First-principles data

| Compound | Space group | System | Method | Result |
|---|---|---|---|---|
| orthorhombic perovskite TiCaO$_3$ | - | zirconium dopant on a titanium site, 1 in every 8 substituted | r²SCAN | substitutional energy -0.40 eV |
| CuTa$_5$ | P$\bar{1}$ | - | r²SCAN | lattice parameter a 3.404 Å; unit-cell parameter b 5.394 Å; unit-cell parameter c 6.186 Å; volumetric mass density 15.67 g/cc; mean distance to the closest neighbouring atom 2.781 Å; average distance from Cu to its 14 nearest neighbors 2.988 Å |
| SnHgCdSiP$_4$ | Ama2 | - | r²SCAN | formation energy referenced to the Ama2 phases of Hg$_2$SnSiP$_4$ and Cd$_2$SnSiP$_4$ 0.936 meV/atom |
| Al2PSb | R3m | (11-20) surface, 10.3 Å film | r2SCAN+D3(BJ)-ATM+SOC | VBM depth below vacuum 5.14 eV |
| L12 Ni$_3$Ge | - | (311)-oriented surface, 5.3 Å thick film | WC | WF 4.37 eV |
| Ir2AuZn3 | P2/m | - | PET-OMAD-S (machine-learned potential) | atomic volume 13.9 Å3/atom |
| cubic Laves phase Cr$_2$Nb | - | magnesium dopant on a niobium site, 1 in every 8 substituted | GGA-PBEsol | electronic density of states near the Fermi level (within about 0.4 eV) 0.885 states/eV per atom |
| AlGa$_2$CuSr | I$\bar{4}$m2 | (100)-oriented surface, 4.2 Å thick film | r²SCAN | WF 3.29 eV |
| Pt$_4$La$_3$Ge$_2$ | C2/m | (010)-oriented surface, 8.6 Å thick film | HSE | electronic density of states near the Fermi level (within about 0.2 eV) 0.545 states/eV per atom |
| In$_4$Se$_3$S | Pmm2 | neutral antisite sulfur on the selenium sublattice (site 3 of 3), supercell of 32 atoms | HSE06+D3(BJ) | calculated largest gap near E$_F$ 1.281 eV; calculated electronic gap between occupied and empty levels 1.281 eV |
| Ni$_3$Pt$_4$Fe | I4/mmm | (100)-oriented surface, 5.7 Å thick film | r²SCAN | surface energy per unit area 2.33 J m⁻² |
| TiSiO4 | P-421m | (100) surface, 6.6 Å film | HSE12 | VBM depth below vacuum 9.24 eV |
| Sn$_3$IrLa | I4mm | - | r²SCAN | lattice parameter a 4.797 Å; unit-cell parameter c 10.97 Å; volumetric mass density 9.036 g/cc; mean distance to the closest neighbouring atom 2.755 Å; minimum interatomic distance 2.543 Å |
| Ge2Bi3SbTe8 | Pm | - | rev-vdW-DF2 | atomic volume 32.2 Å3/atom |
| In$_2$Au$_2$Co | P3m1 | gallium dopant on a gold site (11-fold site), 1 in every 12 substituted | PET-OMat-S (machine-learned potential) | substitutional energy 0.40 eV |
| CuKS | Cmcm | - | r²SCAN | atomic volume 21.5 Å3/atom |